First-principles data

InAlPSb (R3m), +3% biaxial strain in the (0001) plane; LDA; calculated bandgap energy 0.00 eV
PbZnS2 (P3m1); PBE; formation energy per atom -0.54 eV atom⁻¹
cubic BaZrO3 (Pm-3m); HSE06; calculated bandgap energy 4.71 eV [observed: band gap 5.3 eV (cubic perovskite)]
InGaAlN3 (Cm); PET-OMat-S+D3(BJ) (machine-learned potential); formation energy per atom -0.68 eV atom⁻¹